DFT results

Formula & Symmetry & Case & Method & Remark & Result \\
\hline
BeTe & #216 & (111) cleavage, cleavage between adjacent Be and Te planes spaced 2.45 Å apart & DFT (r2SCAN) & - & unrelaxed E$_{sep}$ (opening δ = 1.05 Å) 1.137 J m⁻²; unrelaxed E$_{sep}$ (opening δ = 1.4 Å) 1.522 J m⁻²; unrelaxed E$_{sep}$ (opening δ = 1.9 Å) 1.953 J m⁻²; unrelaxed E$_{sep}$ (opening δ = 2.6 Å) 2.275 J m⁻²; unrelaxed E$_{sep}$ (opening δ = 3.6 Å) 2.431 J m⁻² \\
BeO & P63mc & cleavage on the (0001) plane, wurtzite structure, cut between atomic planes 1.65 Å apart, with Be outermost on one side and O on the other & DFT (r2SCAN) & may depend on the slab's thickness & ideal work of separation (rigid, fully separated) 9.835 J m⁻² \\
TiSi$_{2}$ & #63 & (010) cleavage, C49 phase in the a < c < b setting, cut between layers 1.57 Å apart, Si termination on both surfaces & DFT (r2SCAN) & - & unrelaxed E$_{sep}$ (opening δ = 1.05 Å) 2.393 J m⁻²; unrelaxed E$_{sep}$ (opening δ = 1.4 Å) 2.963 J m⁻²; unrelaxed E$_{sep}$ (opening δ = 1.9 Å) 3.354 J m⁻²; unrelaxed E$_{sep}$ (opening δ = 2.6 Å) 3.566 J m⁻²; unrelaxed E$_{sep}$ (opening δ = 3.6 Å) 3.659 J m⁻²; ideal work of separation (rigid, fully separated) 3.700 J m⁻² \\
GaN & #186 & brittle cleavage on a (10-10) plane containing an interstitial lithium layer, wurtzite, 1.51 Li atoms/nm² (1 per 4 primitive surface cells), charge-neutral supercell, cleaved across an interlayer spacing of 1.84 Å, both faces terminated by Ga and N & DFT (r2SCAN) & - & unrelaxed E$_{sep}$ (opening δ = 0.25 Å) 0.457 J m⁻²; unrelaxed E$_{sep}$ (opening δ = 0.45 Å) 1.098 J m⁻²; unrelaxed E$_{sep}$ (opening δ = 0.65 Å) 1.747 J m⁻²; unrelaxed E$_{sep}$ (opening δ = 0.9 Å) 2.446 J m⁻²; unrelaxed E$_{sep}$ (opening δ = 1.4 Å) 3.346 J m⁻²; unrelaxed E$_{sep}$ (opening δ = 2.2 Å) 3.918 J m⁻² \\
CuZn & Pm-3m & cleavage on the (111) plane, cut between atomic planes 0.84 Å apart, with Zn outermost on one side and Cu on the other & DFT (r2SCAN) & - & unrelaxed E$_{sep}$ (opening δ = 0.15 Å) 0.101 J m⁻²; unrelaxed E$_{sep}$ (opening δ = 0.3 Å) 0.313 J m⁻²; unrelaxed E$_{sep}$ (opening δ = 0.45 Å) 0.583 J m⁻²; unrelaxed E$_{sep}$ (opening δ = 0.6 Å) 0.873 J m⁻²; unrelaxed E$_{sep}$ (opening δ = 0.8 Å) 1.258 J m⁻²; unrelaxed E$_{sep}$ (opening δ = 1.05 Å) 1.709 J m⁻² \\
Sc & #194 & (01-12) cleavage, interlayer spacing 1.29 Å at the cleavage plane & DFT (r2SCAN) & a lower, probably false magnetic state was set aside & unrelaxed E$_{sep}$ (opening δ = 1.05 Å) 0.901 J m⁻²; unrelaxed E$_{sep}$ (opening δ = 1.4 Å) 1.294 J m⁻²; unrelaxed E$_{sep}$ (opening δ = 1.9 Å) 1.776 J m⁻²; unrelaxed E$_{sep}$ (opening δ = 2.6 Å) 2.247 J m⁻²; unrelaxed E$_{sep}$ (opening δ = 3.6 Å) 2.594 J m⁻²; ideal work of separation (rigid, fully separated) 2.779 J m⁻² \\
TiO$_{2}$ & #141 & (110) cleavage, anatase structure, cut between atomic planes 1.34 Å apart, with Ti and O outermost on both sides & DFT (r2SCAN) & - & unrelaxed E$_{sep}$ (opening δ = 1.05 Å) 2.829 J m⁻²; unrelaxed E$_{sep}$ (opening δ = 1.4 Å) 3.547 J m⁻²; unrelaxed E$_{sep}$ (opening δ = 1.9 Å) 4.168 J m⁻²; unrelaxed E$_{sep}$ (opening δ = 2.6 Å) 4.567 J m⁻²; unrelaxed E$_{sep}$ (opening δ = 3.6 Å) 4.749 J m⁻²; ideal work of separation (rigid, fully separated) 4.806 J m⁻² \\